{"compound": "oxygen vacancy in amorphous Ga–Zn–O (Ga:Zn = 1:5)", "method": "HSE06 hybrid DFT", "remark": "a learned potential made the glass; not checked against measurements; the RPA puts such levels lower in energy", "standard deviation over samples of the +2/0 transition level, between each charge's most stable site [eV]": 0.18}
{"compound": "hydrogen interstitial (H_i) in amorphous In-Ge oxide with In:Ge = 5:1", "method": "HSE06 hybrid DFT", "remark": "a learned potential made the glass; not checked against measurements; the RPA puts such levels lower in energy; some of its traps are shallow in r2SCAN, and may ionise in a larger cell", "standard deviation over samples of the +1/-1 transition level, between each charge's most stable site [eV]": 0.17}
{"compound": "interstitial H in amorphous In-Al-Zn oxide (In:Al:Zn = 3:1:2)", "method": "DD-PBE0", "remark": "a learned potential made the glass; not checked against measurements; some of its traps are shallow in r2SCAN, and may ionise in a larger cell", "standard deviation over samples of the +1/-1 transition level, between each charge's most stable site [eV]": 0.09}
{"compound": "interstitial H in amorphous In-Sn-Zn oxide (In:Sn:Zn = 4:1:1)", "method": "DD-PBE0", "remark": "a learned potential made the glass; not checked against measurements; some of its traps are shallow in r2SCAN, and may ionise in a larger cell", "standard deviation over samples of the +1/-1 transition level, between each charge's most stable site [eV]": 0.10}